DFT results

Sr2Pb3O8 (space group C2/m) was studied in evGW@r²SCAN, where its theoretical band gap equals 2.88 eV.
K2SiBr6 (space group I4/m) was studied in r²SCAN, where its theoretical band gap equals 2.13 eV.
BaLiBi (space group P63/mmc) was studied in DFT-LDA (remark: doubtful), where its mean electron mass equals 0.07 m_e.
Within rVV10, Sb5Se2 (space group I4/mmm) (remark: doubtful) is found to have a density of states within about 0.2 eV of the Fermi level of 0.567 states/eV per atom.
In4GaN4As (space group I-4m2) was studied in MACE-MPA-0 (machine-learned potential), where its shear modulus (Hill average) equals 20.07 GPa, its Young's modulus (Hill average) equals 56.30 GPa, its elastic constant C11 equals 140.1 GPa, its elastic constant C12 equals 52.70 GPa, its elastic constant C13 equals 88.57 GPa and its elastic constant C33 equals 131.6 GPa.
Within optPBE-vdW, YCrFeCoC (space group Pmmm) is found to have a density of states within about 0.2 eV of the Fermi level of 0.918 states/eV per atom, a spin polarisation near the Fermi level of -8.97 % and a largest spin moment on one atom of 1.468 μB.
Within MACE-MPA-0 (machine-learned potential), HfCu4Cd (space group F-43m) is found to have a bulk modulus of 125 GPa.
Within rVV10, C3H6N10Se3 (space group P1) (at a pressure of 2 GPa) is found to have a theoretical smallest direct gap of 0.327 eV.
Within PET-OMat-S (machine-learned potential), Zr6RuTeSe (space group P-6) is found to have an energy of formation of -0.63 eV/atom.
Within r²SCAN, Sr2CaRuO6 (space group I4/m) is found to have a lattice constant a of 5.679 Å, a lattice constant c of 8.399 Å, a density of 5.056 g/cm³, a mean distance to the nearest neighbour of 2.079 Å, a shortest distance from Ru to its first shell of neighbours of 1.897 Å and a longest distance from Ru to its first shell of neighbours of 1.948 Å.
TiTaO4 (space group I-4m2) (under biaxial strain of -0.8% in the (001) plane) was studied in MACE-MPA-0 (machine-learned potential), where its volume equals 12.5 Å³/atom.
Within rev-vdW-DF2, CaSnCl4 (space group C2/m) (under biaxial strain of +1.2% in the (100) plane) is found to have an energy relative to the unstrained cell of 0.956 meV/atom and a mean in-plane stress, positive in tension of 0.553 GPa.
K2CdGe (space group Cmcm) was studied in HSE, where its theoretical smallest direct gap equals 0.771 eV.
Within WC, hexagonal La2O3 (-2% uniaxial deformation along [11-20]) is found to have a hole mass (harmonic mean over directions) of 1.359 m_e.
AuNiF6 (space group P3) was studied in GGA-PBEsol, where its net moment equals 0.13 μB/atom.
NaCuC2 (space group P4/mmm) was studied in r²SCAN+D3(BJ), where its volume equals 16.7 Å³/atom.
ZnIn2Se4 (space group P-42m) was studied in DFT-LDA (remark: without LO-TO splitting), where its top optical phonon equals 226 cm-1.
Within MS1, V6CrGe (space group Pm-3) (-2.4% uniaxial deformation along [001]) is found to have a density of states within about 0.2 eV of the Fermi level of 0.807 states/eV per atom.
Co6ZnGe (space group P4/mmm) (non-spin-polarized) was studied in GGA-PBEsol, where its volume equals 10.7 Å³/atom.
SbAsSe4 (space group P-1) was studied in GLLB-SC (remark: doubtful), where its hole mass (harmonic mean over directions) equals 1.500 m_e.
Y2ScInP4 (space group I-4m2) was studied in PET-MAD-S 1.6 (machine-learned potential), where its lowest optical phonon at the zone centre (negative if imaginary) equals 35.73 cm⁻¹.
RbAlPH (space group P63mc) was studied in GGA-PBEsol, where its bulk modulus equals 41 GPa.
OsO4 (space group I-42m) (at 2 GPa) was studied in HSE06+D3, where its change in volume equals -14.66 %.
Within r²SCAN+rVV10, Ti2CoNiSi2 (space group R3m) (under biaxial strain of +3% in the (0001) plane) is found to have an energy relative to the unstrained cell of 17.11 meV/atom and a mean in-plane stress, positive in tension of 5.912 GPa.
Within MACE-MPA-0 (machine-learned potential), Sc5SbBi4 (space group I4/m) is found to have a bulk modulus of 61 GPa.
Rh3Cu2Ag2 (space group Cmcm) was studied in DFT-LDA (remark: doubtful: it includes the strain energy of another functional's geometry), where its energy of formation equals 0.20 eV/atom.
rhombohedral BaBiO3 ([0001]–[11-20] shear strain: +3.6%) was studied in r²SCAN, where its shear stress equals 1.385 GPa.
Within r²SCAN, wurtzite ZnO (space group P63mc) (+0.75% shear strain between [11-20] and [1-100]) is found to have a mean electron mass of 0.19 m_e. Measurements on unstrained ZnO (hexagonal, P63mc) find an electron mass of 0.27 m_e (300 K).
TaPt2 (space group Fd-3m) was studied in GGA-PBEsol, where its lowest optical phonon at the zone centre (negative if imaginary) equals -78.01 cm⁻¹.
Within MS1, InGa2Al3P6 (space group R3) is found to have a mean electron mass of 0.31 m_e.
Mn2Pd5Si (space group Pbam) (fixed Mn2Ni5Si cell) was studied in vdW-DF2, where its net moment equals 1.06 μB/atom.
Within WC, pyrochlore La2Sn2O7 is found to have a mean electron mass of 0.32 m_e.